DFT results

Calculations on the Be–Sc complex (Be_Si–Sc_Si) in 4H-carborundum (most stable geometry for each charge state) with HSEsol (remark: not checked against measurements) yield a relaxation volume (charge 0) of 6.2 Å³, a slope of the formation energy with tensile biaxial strain in the (001) plane (charge 0) of -143 meV/%, a slope of the formation energy with tensile strain under uniaxial stress along [100] (charge 0, minimum over orientations) of -134 meV/% and a slope of the formation energy with tensile strain under uniaxial stress along [100] (charge 0, maximum over orientations) of 85 meV/%.

Calculations on the reaction Al(CO)2* + 3 F* → Al vacancy + AlF3(CO)2(g) at a top Al atom (originally bonded to 5 F) on non-crystalline AlF3 (lateral cell area of 1.39 nm²) with r2SCAN+rVV10 (remark: not checked against measurements; a state may be metastable; one site of one small amorphous model) yield a desorption energy of the etch product of 3.25 eV.

With HSE06 ΔSCF on r2SCAN geometries, we obtain for an O atom (neighbours Zn at 1.93 Å (which has 4 O), Zn at 2.04 Å (5 O), Zn at 2.05 Å (5 O), Zn at 2.14 Å (5 O); 2.7 Å from the defect) at interstitial H (charge -1; as H on metal; nearest metals Zn at 1.6 Å, Zn at 1.8 Å, Zn at 2.7 Å, Zn at 3.0 Å and Ga at 3.1 Å) in amorphous InGaZnO_x (In/Ga/Zn molar ratio 1/1/4) (remark: not checked against measurements; a learned potential made the glass; usually not the lowest form at this charge; without the cell's charged background, about 0.2 eV higher per unit of positive charge) a core-level O 1s binding-energy shift (relative to its element's mean in the defect-free film) of -1.24 eV.

Calculations on Ca on Ga's site next to interstitial H in wurtzite GaN (P63mc) (charge 0, atom: N with 3 Ga at 1.89 to 1.90 Å and 1 Ca at 2.22 Å, 2.2 Å from the defect) with r2SCAN yield a Bader charge of N (ground state) of -1.67 e and a change in the Bader charge of N (from the perfect crystal) of -0.06 e.

Calculations on In substituting for Ga at an undissociated screw dislocation in GaP (gallium monophosphide) (No. 216) (Burgers vector 1/2⟨110⟩, line along ⟨110⟩, core structure: glide set, reconstructed with a double period, one defect per 15.4 Å of line) with r2SCAN (remark: not checked against measurements) yield a transition level above the bulk valence band (0/-1, at the core) of 1.28 eV.

Calculations on the reaction O-SiH2(NMe2)* + H2O → O-SiH2(OH)* + HNMe2 (co-reactant's ligand exchange; following O-H* + SiH2(NMe2)2 → O-SiH2(NMe2)* + HNMe2; the grafted Si is bonded to one O of the surface) on low-cristobalite SiO2(101) carrying 4.9 single (Q³) SiOH groups per 100 Å² (periodic cell with a 1.63 nm² cross section) with r2SCAN+rVV10 (remark: not checked against measurements) yield an adsorption energy before reaction (negative if bound) of -0.71 eV, a reaction energy (from the separated reactants to the separated products) of -0.08 eV, a reaction energy (from the separated reactants to the separated products, at the best site found) of -0.47 eV, a reaction energy (from the separated reactants to the adsorbed products, before desorption) of -0.80 eV and a desorption energy of the gaseous product of 0.72 eV.

With harmonic transition-state theory on r2SCAN+rVV10//rev-vdW-DF2, we obtain for the reaction SiH4* → SiH3* + H* on Si-terminated Mo3Si(110) precovered with 7.4 Br per nm² (1.35 nm² cell) (remark: the same calculation in rev-vdW-DF2 missed its lab check on clean surfaces' barriers) a log10 of the forward rate constant in s⁻¹ (200 °C) of 4.3, a log10 of the forward rate constant in s⁻¹ (300 °C) of 5.4, a log10 of the forward rate constant in s⁻¹ (400 °C) of 6.1 and a log10 of the reaction probability per collision from the gas (300 °C, if the layer doesn't block it) of -6.8.

With HSE06 ΔSCF on r2SCAN+rVV10 geometries, we obtain for a surface O atom (bonded to 3 Y, and to Hf of the adsorbate; 0.3 Å below the adsorbate-free surface's top heavy atom; one of 3 alike) beside reacted HfCl4 (split into Cl3Hf (on O and Y) and Cl (on Y)) on clean bixbyite Y2O3(111) surface (0.52 nm⁻² coverage) (remark: its lab check passed, but had no case like this; other products may be lower) a core-level O 1s binding energy (from the vacuum level of the adsorbate-free surface, calibrated to one measured line) of 534.34 eV and a core-level O 1s binding-energy shift (relative to the substrate's own line) of 0.59 eV.

With PBEsol on HSE06 geometries, we obtain for the F–Mg complex (F_O–Mg_Zr) in baddeleyite (zirconium(IV) oxide) (charge 0, spin 1/2, on the O site with 3 Zr at a mean 2.09 Å, about C1 symmetry, nucleus: F with 1 Mg at 2.06 Å and 2 Zr at 2.16 to 2.26 Å, part of the defect, 2.74 Å from the atom with the most spin) (remark: this charge is never the stable one) a net spin on the atom (in its Voronoi cell) of 0.002 electrons.

With optB88-vdW//rev-vdW-DF2, we obtain for decomposition of adsorbed CHCHCH to adsorbed C2H2 and adsorbed CH on Co/Si-terminated CoSi2(110) (remark: the same calculation in rev-vdW-DF2 missed its lab check; the barrier may be too low, as DFT didn't follow the whole path; a much lower path may exist) an activation barrier from the adsorbed reactant of 2.20 eV.

Calculations on the etch step (*N)SiF3 + HF(g) → *NH + SiF4(g) (HF breaking the last Si-N back bond; once the site has reacted with 2 HF) on amorphous Si3N4 with 4.3 NH2 and 4.3 NH per nm² (at the Si that starts bonded to F at 1.58, F at 1.58, F at 1.58 and N at 1.67 Å, whose 1.67 Å bond breaks, 1.16 nm² cell) with HSE06-D3(BJ)//r2SCAN+rVV10 (remark: one patch of a glass that a learned potential made; one site of one small amorphous model; the surface is metastable, as it has a lower form) yield a theoretical gap of the thin slab with its surface states (before the step) of 4.66 eV, a highest occupied level of the slab (before the step, relative to vacuum) of -5.77 eV and a lowest unoccupied level of the slab (before the step, relative to vacuum) of -1.10 eV.

With HSE06 ΔSCF, we obtain for a Si atom (bonded to 4 O at 1.58 to 1.69 Å; 6.6 Å from the defect's centre; 0.9 Å into the amorphous SiO2 from the interface) at an O vacancy with added H (charge +3; 1.4 Å into the amorphous SiO2 from the interface) in a stack of orthorhombic Hf0.5Zr0.5O2(100) on amorphous SiO2 (remark: atoms' shifts narrowly missed their lab check; one small model of the interface; the alloy is an ordered stand-in; includes a wider rearrangement of the stack; atoms move off their sites; the passivant doesn't stay bonded at the defect; the frozen core made Si's shifts 12% too large in test molecules) a core-level Si 2p binding-energy shift (relative to the mean line inside the amorphous SiO2 without the defect) of 0.70 eV.

Calculations on Y at an Zr site in a-ZrB2 (avg. over sites) with RPBE on r2SCAN geometries (remark: not checked against measurements; a learned potential made the glass) yield a substitution energy (against bulk Y and bulk Zr) of 0.79 eV.

Calculations on the Pt–Se complex (Pt_Si–Se_Si) in diamond cubic elemental silicon (No. 227) (charge 0, spin 1, about C3v symmetry, nucleus: Pt with 3 Si at 2.31 to 2.32 Å and 1 Se at 2.50 Å, part of the defect and with the most spin) with PBEsol on HSE06 geometries (remark: transition-metal guests' couplings missed their lab check; the ground state is unsure; a mean over unlike nuclei or directions; not a gapped ground state in this method; sensitive to the k-mesh; rough, as it's sensitive to the k-mesh; the orbital term is left out, and may be large) yield an axial ¹⁹⁵Pt hyperfine coupling b (A∥ = a + 2b) of -54.1 MHz.

With r2SCAN, we obtain for an O atom (bonded to 1 In and 2 Ga; 3.96 Å from the defect) at an O vacancy with one H 2.8 Å away (charge -1; as H on metal; the missing O was bonded to 3 Ga; the metals nearest to the vacant site are Ga at 1.5 Å, Ga at 1.7 Å, Ga at 2.2 Å, Ga at 3.2 Å and Ga at 3.3 Å) in non-crystalline In-Ga oxide of metal composition In:Ga = 1:5 (remark: such values missed their lab check; a learned potential made the glass; metals trap two of the electrons, and in HSE06 such forms are almost never as stable as charge +1) a quadrupole coupling C_Q of ¹⁷O of 4.34 MHz and a field-gradient asymmetry η of 0.45.

Calculations on the reaction 5 TiCpCl3(g) + 21 SiH3Cl(g) → Ti5Si3(s) + 5 CpH(g) + 18 SiH2Cl2(g) + 11 H2(g) with rev-vdW-DF2 (remark: this method missed its lab check, putting depositions too far uphill) yield an electronic reaction energy of 4.71 eV, a reaction free energy with each gas at 1 bar (200 °C) of 0.31 eV, a reaction free energy with each gas at 1 bar (300 °C) of -0.57 eV and a reaction free energy with each gas at 1 bar (400 °C) of -1.44 eV.

Calculations on a surface Ge atom (bonded to 2 Ge; 0.4 Å above the adsorbate-free surface's top heavy atom) beside intact adsorbed CH2 on H/Si0.5Ge0.5(100)-(2×1) with two H per dimer, one on each atom (0.82 nm⁻² coverage) with r2SCAN+rVV10 (remark: one random arrangement of the alloy; partly dissociated, with a bond stretched by over 18%; at best metastable, as a reacted form is lower; a bond of the surface opens) yield a shortest bond length Ge-Ge of 2.51 Å and a longest bond length Ge-Ge of 2.52 Å.

With r2SCAN+rVV10, we obtain for the reaction OH* + H2O2 → OOH* + H2O (surface group's replacement) on hydroxylated β-Ga2O3(010), with 5.8 terminal OH and 5.8 bridging OH per nm² (1.37 nm² cell) (remark: not checked against measurements) an adsorption energy before reaction (negative if bound) of -1.09 eV, a reaction energy (from the separated reactants to the separated products) of 0.35 eV, a reaction energy (from the separated reactants to the separated products, at the best site found) of -0.20 eV, a reaction energy (from the separated reactants to the adsorbed products, before desorption) of -0.95 eV and a desorption energy of the gaseous product of 1.30 eV.

With r2SCAN molecular dynamics, we obtain for the recoil ejection of F from the surface of fluorinated bixbyite In2O3(111) bearing 3.4 F per nm² in bridging sites (single trajectory, topmost F bonded to 2 In atoms of the slab and given 5.29 eV of kinetic energy along the outward normal, 1.78 nm² supercell, T = 0 K) (remark: the fragment may still share charge with the slab where its flight was stopped) a gain in potential energy (at 7.51 fs) of 0.69 eV, a gain in potential energy (at 15.91 fs) of 1.89 eV, a gain in potential energy (at 24.12 fs) of 2.77 eV, a gain in potential energy (at 35.95 fs) of 3.50 eV, a gain in potential energy (at 50 fs) of 3.84 eV and a gain in potential energy (at 63.13 fs) of 3.91 eV.

With PBEsol with a finer k-mesh on r2SCAN+rVV10 geometries, we obtain for a shorted capacitor of tetragonal (P4mm) PbTiO3 (001) on SrO-ended SrRuO3(001) and under SrO-ended SrVO3(001) (17 cation planes thick, ending in TiO2, cubic perovskite SrRuO3 and cubic perovskite SrVO3 strained to fit the film, abrupt single-domain model, polarized away from the top interface, reached by spontaneous reversal from the opposite polarity) (remark: the same calculation in HSE06 missed its lab check; carriers spilled into the film in r2SCAN+rVV10, so barriers and fields reflect a pinned band edge, not the interface) an electron barrier (interface that the polarization points away from) of 0.87 eV, an electron barrier (interface that the polarization points toward) of -0.18 eV, a hole barrier (interface that the polarization points away from) of 0.75 eV and a hole barrier (interface that the polarization points toward) of 1.79 eV.

Calculations on a bilayer of H-MoSeTe (Se-Mo-Te from the bottom) sliding from AbA BcB to AbA CaC stacking (registry given bottom first, anions in caps) with optB86b-vdW (remark: not checked against measurements; sensitive to the choice of valence shells) yield an interlayer binding energy (in AbA BcB stacking) of 25.75 meV/Å², a sliding barrier (out of AbA BcB stacking) of 23.68 meV per unit cell, a sliding barrier per area (out of AbA BcB stacking) of 2.358 meV/Å², a sliding barrier (out of AbA CaC stacking) of 14.83 meV per unit cell and a peak interlayer shear stress (out of AbA BcB stacking) of 578 MPa.

Calculations on the reaction N2H4 → NHNH2* + H* (dissociative adsorption) on pristine AlN(10-10) surface (0.93 nm² slab cell) with rev-vdW-DF2//r2SCAN+rVV10 (remark: not checked against measurements) yield an adsorption energy before reaction (negative if bound) of -2.52 eV, a reaction energy (from the separated reactants to the product) of -3.09 eV and a reaction energy (from the separated reactants to the product, at the best site found) of -3.44 eV.

Calculations on the vapor-phase conversion of MoO2(C2H5)Br and Zn(C2H5)2 into MoO2(C2H5)2 and Zn(C2H5)Br by exchange of ligands with ωB97X-D3(BJ) yield a reaction entropy at 298 K and 1 bar of -12.1 J/(mol K) and a zero-point contribution to the reaction enthalpy of 0.2 kJ/mol.

With r2SCAN, we obtain for Zr solute at the Σ13 (31-40)/[0001] symmetrical tilt grain boundary of hcp Ru (Ru substitutional site, 0.7 Å off the boundary plane, 1 solute/0.83 nm²) (remark: this method missed its lab check) a segregation energy from a substitutional site in bulk Ru (negative if bound) of -0.65 eV.

Calculations on the pre-reaction complex of the gas-phase oxidative addition Rh(acac)(CO) + HBr → RhH(acac)Br(CO) (singlet; acac: acetylacetonate) with r2SCAN-D4//ωB97X-D3(BJ) (remark: not checked against measurements) yield an enthalpy at 298 K relative to the separated reactants of -86.7 kJ/mol.

With LAK on r2SCAN geometries, we obtain for a Ga atom (bonded to 4 O; 3.51 Å from the defect) at an O vacancy (charge 0; the missing O was bonded to 3 Ga; nearest metals Ga at 1.5 Å, Ga at 1.7 Å, Ga at 2.5 Å, Ga at 3.3 Å and Ga at 3.5 Å) in amorphous InGaZnO_x (In/Ga/Zn molar ratio 1/4/1) (remark: such values missed their lab check; a learned potential made the glass) a quadrupole coupling C_Q of ⁷¹Ga of 21.6 MHz.

Calculations on gold interstitial in amorphous Ta40W35Si25 (atom relaxed after insertion at the largest voids, unweighted mean over sites) with r2SCAN (remark: a learned potential made the glass) yield a Bader charge of Au (at the easiest hop's saddle) of -1.49 e, a Bader volume of Au (at the easiest hop's saddle) of 20.7 Å³, a magnetic moment of Au (at the easiest hop's saddle) of 0 μB and a distance from Au to its nearest atom (at the easiest hop's saddle) of 2.36 Å.

Calculations on an O atom (bonded to 2 In and 2 Zn at 1.95 to 2.59 Å) in amorphous InGaZnO_x (In/Ga/Zn molar ratio 1/3/2) (defect-free quenched configuration #6) with r2SCAN (remark: such values missed their lab check; a learned potential made the glass) yield a quadrupole coupling C_Q of ¹⁷O of 4.06 MHz and a field-gradient asymmetry η of 0.37.

With ωB97M-V/SMD//B3LYP-D4, we obtain for the aqueous cleavage of the Ga-O bond of Ga(OH)2(H2O)-OZn(OH)(H2O)2 (a cluster model of an oxide of In, Ga, Zn or Sn, such as IGZO or ITO) by HF (3 further explicit waters, etchant at 1 mol/L, a path on which the metal first binds the new group) (remark: this method missed its lab check; the metal has fewer neighbors than in many solids, so may react far more easily than its film; the metal may hold too few waters; ωB97M-V's barriers on metals are below measured ones; forms with a further bridge, which can be much lower, were left out) a Gibbs energy barrier at 25 °C (largest rise from the reactants or any minimum reached first) of 36.1 kJ/mol and a log10 of the Eyring rate per bond in s⁻¹ (25 °C, 1 mol/L of etchant) of 6.5.

Calculations on one impact of a neutral 15 eV Ar atom on rearranged amorphous Al2O3 with F (normal incidence, aimed 0.1 Å from the highest atom (F), path passing 0.07 Å from F 1.3 Å above the top and 0.98 Å from Al at the top, slab at 0 K, at peak force on the projectile) with r2SCAN molecular dynamics (remark: the total energy wasn't well conserved; one trajectory, not a mean; a learned potential made the glass) yield a kinetic energy of the projectile of 6.12 eV.

With r2SCAN on r2SCAN+rVV10 geometries, we obtain for intact adsorbed AsMe3 on bare Cu(111) (coverage 1.14 per nm²) a work function with the adsorbate of 3.54 eV.

Calculations on the reaction Ta-N + HCl → Ta-Cl + H-N of one molecule with one Ta-N bond in non-crystalline Ta3N5 (for cleavage of one 1.97 Å bond selected for a low transition-state energy, where the attacked Ta has 5 N neighbors and the departing N has 3 Ta neighbors, with angles of 100° and 135° to the bond at that N) with PBE0-D3(BJ) on r2SCAN+rVV10 geometries (remark: a learned potential made the glass; the molecule falls apart with no barrier; the attacked bond doesn't fully break) yield a theoretical gap of the cell at Γ (in the product) of 2.60 eV.